With r2SCAN+rVV10, we obtain for a capacitor at V = 0 (film: wurtzite Al₀.₆₇Sc₀.₃₃N (0001), both electrodes: NbN (111) with N termination) (8-cation-layer film, minority cations ordered in zigzag chains, rocksalt NbN electrodes strained to the film lattice, monodomain with sharp interfaces, at the contact where P points toward the electrode) (remark: not checked against measurements; the electrode is strained by up to 5.0%; an electrode reconstructed) an areal density of contacts from the film's Al to the electrode's Nb of 3.6 per nm², a shortest length of contacts from the film's Al to the electrode's Nb of 3.29 Å, a mean length of contacts from the film's Al to the electrode's Nb of 3.29 Å, an areal density of contacts from the film's Sc to the electrode's Nb of 10.9 per nm², a shortest length of contacts from the film's Sc to the electrode's Nb of 3.47 Å and a mean length of contacts from the film's Sc to the electrode's Nb of 3.63 Å.